rock-salt KBr in Fm-3m (at 1.5 GPa) was studied in GGA-PBE, where its Voigt–Reuss–Hill shear modulus equals 8.88 GPa, its Hill-averaged Young's modulus equals 23.27 GPa, its single-crystal elastic constant C11 equals 47.62 GPa, its single-crystal elastic constant C12 equals 6.78 GPa and its single-crystal elastic constant C44 equals 4.69 GPa. In experiments on KBr (Fm-3m) at ambient pressure, the shear modulus is 7.9 GPa (298 K, Hill average of single-crystal elastic constants, ultrasonic), the Young's modulus is 27 GPa, the C11 is 34.5 GPa (293 K) and the C12 is 5.8 GPa (adiabatic). In experiments on KBr (cubic, Fm-3m) at ambient pressure, the C44 is 5.07 GPa (single crystal, 298 K).
Ca3MgO4 in No. 221 was studied in GGA-PBEsol, where its Voigt–Reuss–Hill shear modulus equals 85.70 GPa, its Hill-averaged Young's modulus equals 208.5 GPa, its maximum zone-centre phonon frequency ω_max of the modelled cell equals 425.7 cm⁻¹, its Voigt-Reuss-Hill Poisson ratio ν_VRH equals 0.216, its polycrystalline P-wave velocity equals 8.351 km s⁻¹ and its polycrystalline shear wave velocity equals 5.023 km s⁻¹.
Within GGA-PBEsol, trigonal Mg3As2 is found to have a Voigt–Reuss–Hill shear modulus of 25.91 GPa, a Hill-averaged Young's modulus of 67.46 GPa, a single-crystal elastic constant C11 of 101.8 GPa, a single-crystal elastic constant C12 of 48.56 GPa and a single-crystal elastic constant C13 of 29.88 GPa.
Within GGA-PBEsol, NaYSe2 in R-3m is found to have a Voigt–Reuss–Hill shear modulus of 26.55 GPa, a Hill-averaged Young's modulus of 65.65 GPa, a single-crystal elastic constant C11 of 92.02 GPa, a single-crystal elastic constant C12 of 24.37 GPa and a single-crystal elastic constant C13 of 22.75 GPa.